Calculations on CdBeS2 in Pna2_1, #33 with HSE06 yield a calculated Eg of 3.64 eV.

Calculations on ScZr2N2 in R-3m with r2SCAN yield a volume of 14.3 Å³ per atom.

Calculations on RuSiAsP in Pnma, #62 with r2SCAN yield a ΔHf of -0.32 eV atom⁻¹.

With r2SCAN, we obtain for the (10-1) surface plane of Mg11InSe8S4 in P1, #1 (remark: may be polar) a surface energy per unit area of 0.64 J/m^2.